Calculated properties

Crystal, Symmetry, System, Theory, Remark, top zone-centre optical mode [cm⁻¹]
Y3C2Br, P-3m1, +0.75% biaxial strain in the (0001) plane, PET-OMat-S (machine-learned potential), without LO-TO splitting, 509